Crystal; Symmetry; Theory; Separation between the lowest conduction band and the next one of the same spin [eV]; Effective hole mass [m_0]; Density-of-states mass m_d* for holes [m_0]; VB effective density of states at 300 K [cm⁻³]; Energy separation to the next valence band of the same spin [eV]
GdScO3; #167; r²SCAN; 0.01; 0.98; 0.97; 2.4e+19; 0.51